formula	space group	system	theory	remark	highest zone-center phonon frequency [cm⁻¹]
HfRuIrAl	F-43m	+2% uniaxial strain along [111], other dimensions held	MACE-MPA-0 (machine-learned potential)	without LO-TO splitting	281